| Crystal | Symmetry | Method | Valence-band spin splitting [meV] | α (VB spin splitting) [eV Å] | Conduction-electron spin splitting [meV] | CB spin-splitting coefficient α [eV Å] |
|---|---|---|---|---|---|---|
| C10H14 | P21/c | r2SCAN with spin–orbit coupling | 0.00 | 0.00 | 0.00 | 0.00 |
| Ba2CuGaS4 | P21/m | r2SCAN with spin–orbit coupling | 0.00 | 0.00 | 0.00 | 0.00 |